First-principles data

r2SCAN run on amorphous InGaZnO4 of low density (5.24 g/cm³), O atom (bonded to 2 In, 1 Ga and 1 Zn; to 1 In, 1 Ga and 1 Zn without the defect; 2.62 Å from the defect) at interstitial H (charge -1; as H on metal; nearest metals Ga at 1.5 Å, Ga at 2.8 Å, Zn at 3.0 Å, Ga at 3.1 Å and Zn at 3.7 Å) (remark: not checked against measurements; a learned potential made the glass; usually not the lowest form at this charge; without the cell's charged background, about 0.2 eV higher per unit of positive charge; with the core hole its sign may differ) finished: O 1s binding energy shift in the initial-state approximation, relative to the O mean in the pristine film = 0.02 eV, O 1s BE shift (initial state only, same atom, defective minus pristine) = 0.11 eV
r2SCAN run on amorphous In-Ga-Zn oxide (In:Ga:Zn = 1:1:2), O atom (bonded to 1 In and 2 Zn; 2.88 Å from the defect) at interstitial H (charge -1; as H on metal; nearest metals Zn at 1.7 Å, In at 2.0 Å, Zn at 2.5 Å, Ga at 3.1 Å and Zn at 3.1 Å) (remark: not checked against measurements; a learned potential made the glass; usually not the lowest form at this charge; without the cell's charged background, about 0.2 eV higher per unit of positive charge; with the core hole its sign may differ) finished: O 1s binding energy shift in the initial-state approximation, relative to the O mean in the pristine film = -0.41 eV, O 1s BE shift (initial state only, same atom, defective minus pristine) = -0.30 eV